{"compound": "ReRu₃(0001) surface", "space_group": "#194", "system": "d_slab = 6.5 Å", "method": "r2SCAN", "WF [eV]": 4.9}
{"compound": "CaZn₂Sb₂(112̄0) surface", "space_group": "#164", "system": "d_slab = 8.7 Å", "method": "LDA", "ionisation energy [eV]": 4.2}
{"compound": "orthorhombic PdS₂", "system": "free-standing 2D crystal, 2-layer stack", "method": "rVV10", "conduction band minimum below the vacuum level [eV]": 4.6}
{"compound": "FeB", "space_group": "Cmcm", "system": "(001) surface, 8.9 Å film", "method": "r2SCAN", "remark": "doubtful: it includes the strain energy of another functional's geometry", "surface energy per unit area [J/m2]": 3.1}
{"compound": "BiVO₄(100) surface", "space_group": "#125", "system": "d_slab = 11.2 Å", "method": "r²SCAN+rVV10", "ionisation energy [eV]": 7.3}
{"compound": "InAl₃Sb₂As₂", "space_group": "#5", "system": "point defect S_Sb, 1 out of 8", "method": "PBEsol", "remark": "doubtful", "net spin magnetisation per cell [μ_B]": 0.331, "largest single-site spin moment (m_max) [μ_B]": 0.025}
{"compound": "MgZn₂S₃", "space_group": "#8", "system": "neutral point defect Va_S (site 1 of 6), supercell of 36 atoms", "method": "PBE", "avg. 1NN radial relaxation around the defect (+ outward, − inward) [angstrom]": -0.103, "largest displacement of a host atom [angstrom]": 0.835}
{"compound": "NiMoP₂(112̄0) surface", "space_group": "#194", "system": "d_slab = 8.3 Å", "method": "r2SCAN", "density of states N(E) averaged over approximately E_F ± 0.2 eV [states/eV per atom]": 0.525}
{"compound": "Mg₄GeSiO₈", "space_group": "#46", "method": "HSE06@PBE", "calculated largest spacing between adjacent energy levels near the Fermi level [eV]": 5.325, "calculated E_LUMO − E_HOMO [eV]": 5.325}
{"compound": "W2GeSi3", "space_group": "Amm2", "system": "neutral W vacancy (next to 2 Ge and 8 Si), 36-atom cell, from the pure elements", "method": "PBE", "defect formation enthalpy ΔH_f [eV]": 2.5}
{"compound": "Au₃Ag", "space_group": "#12", "method": "PBEsol", "density of states N(E) averaged over approximately E_F ± 0.4 eV [states/eV per atom]": 0.286}
{"compound": "Mo₂SSe₂Te", "space_group": "#156", "system": "neutral point defect Va_Se (site 2 of 2), supercell of 24 atoms", "method": "LDA", "largest single-site spin moment (m_max) [μ_B]": 0.003}
{"compound": "TiSn₂SiO₈", "space_group": "#156", "method": "PBEsol", "formation energy per atom [eV/atom]": -2.1}
{"compound": "Ir₃Co₇", "space_group": "#156", "system": "point defect Ni_Co (site 6 of 7), 4.76% Ni substitution", "method": "optB88-vdW", "density of states N(E) averaged over approximately E_F ± 0.4 eV [states/eV per atom]": 1.159, "DOS spin polarization near E_F [%]": -19.74, "largest single-site spin moment (m_max) [μ_B]": 1.612}
{"compound": "TiMnGa2", "space_group": "Pmmm", "system": "(110) surface, 8.8 Å film", "method": "PBEsol", "density of states N(E) averaged over approximately E_F ± 0.2 eV [states/eV per atom]": 0.865, "DOS spin polarization near E_F [%]": -7.21, "largest single-site spin moment (m_max) [μ_B]": 2.692}
{"compound": "BiSb3Te6", "system": "sheet", "method": "LDA", "conduction band minimum below the vacuum level [eV]": 4.5}